{"compound": "the 180° domain wall on (100) in polar orthorhombic (Pca21) ZrO2", "system": "with the tetragonal pattern reversed and the polar layers in register, at -2% biaxial strain across the polar axis", "method": "HSE06 on r²SCAN+rVV10 geometries", "remark": "not checked against measurements", "wall energy [mJ/m²]": 189.3, "barrier for the whole wall to move one step (with oxygen crossing the cation plane) [mJ/m²]": 37.7}
{"compound": "the 180° domain wall on (010) in polar orthorhombic (Pca21) Hf0.5Zr0.5O2", "system": "with the tetragonal pattern reversed and the polar layers shifted by half a cell, cations ordered in planes that alternate along c, at +2% biaxial strain across the polar axis", "method": "LDA on r²SCAN+rVV10 geometries", "remark": "not checked against measurements", "wall energy [mJ/m²]": 292.3, "barrier for the whole wall to move one step (with oxygen staying in its cation tetrahedron) [mJ/m²]": 388.0}
{"compound": "(010) 180° domain wall in orthorhombic Pca21 HfO₂", "system": "tetragonal distortion pattern preserved, polar layers offset by half a unit cell, strain perpendicular to the polar axis of -1.5% along a and 0% along b", "method": "PBEsol", "remark": "not checked against measurements", "wall energy [mJ/m²]": 370, "barrier for the whole wall to move one step (with oxygen staying in its cation tetrahedron) [mJ/m²]": 121.4, "change in polarization across the wall (with oxygen staying in its cation tetrahedron) [μC/cm²]": 113.1}